DFT results

With r²SCAN, we obtain for rhombohedral TiCo4Ga3 (R-3m) a theoretical density of 8.53 g/cm3, an energy above the lowest-energy combination of other phases of 13 meV per atom, a cohesive energy per atom of 4.33 eV/atom and a total density of states (TDOS) at EF of 0.30 per eV per atom.